Computed values

With r2SCAN+rVV10, we obtain for the reaction Sn-O-H* + SiH(NMe2)3 → Sn-O-SiH(NMe2)2* + HNMe2 (next cycle's ligand exchange; following O-H* + SnCl4 → O-SnCl3* + HCl and then O-SnCl3* + H2O → O-SnCl2(OH)* + HCl and then O-SnCl2(OH)* + H2O → O-SnCl(OH)2* + HCl and then O-SnCl(OH)2* + H2O → O-Sn(OH)3* + HCl; the grafted Sn is bonded to one O and one OH of the surface) on (101) face of α-cristobalite (SiO2) bearing 4.9 single silanols (≡Si–OH) per square nanometre (1.63 nm² cell) (remark: the starting surface has a lower form) a computed electronic gap of the thin slab model with its surface states prior to the reaction step of 4.95 eV, a computed E_gap (thin slab, incl. surface states, TS) of 3.06 eV and a computed energy gap of the reacted thin slab including surface states once any gaseous product has left of 4.02 eV.